{"compound": "InGaZnO4 with an amorphous structure", "system": "O atom (neighbours Ga at 1.91 Å (which has 5 O), In at 2.16 Å (5 O), In at 2.17 Å (5 O), In at 2.22 Å (6 O)), defect-free, quenched sample 4, 1 eV broadening, energy scale calibrated to ZnO's measured peak", "method": "r2SCAN with half a core hole", "remark": "not checked against measurements; a learned potential made the glass", "cross section at the 1st of 4 maxima in the O K-edge NEXAFS spectrum [Mb]": 1.16, "O K-edge XAS intensity at the top of peak 2 of 4 (as a cross section) [Mb]": 1.02, "σ_peak (O K-edge XAS, peak 3 of 4) [Mb]": 0.64, "σ_peak (O K-edge, peak 4 of 4) [Mb]": 0.46}
{"compound": "a-InGaZnO (In:Ga:Zn = 5:1:6)", "system": "O atom (neighbours Zn at 1.92 Å (which has 4 O), In at 2.15 Å (5 O), In at 2.25 Å (6 O), In at 2.33 Å (6 O)), defect-free, quenched sample 4, 1 eV broadening, energy scale calibrated to ZnO's measured peak", "method": "LAK with a full core hole on r2SCAN geometries", "remark": "not checked against measurements; a learned potential made the glass", "cross section at the 1st of 3 maxima in the O K-edge NEXAFS spectrum [Mb]": 1.09, "O K-edge XAS intensity at the top of peak 2 of 3 (as a cross section) [Mb]": 0.83, "σ_peak (O K-edge XAS, peak 3 of 3) [Mb]": 0.36}